1. B20 RhGe (space group #198): HSE06+SOC Seebeck coefficient S of the undoped material at room temperature 16 μV K⁻¹, Seebeck coefficient S of the undoped material at 600 K 31 μV K⁻¹, Seebeck coefficient S of the undoped material at 900 K 32 μV K⁻¹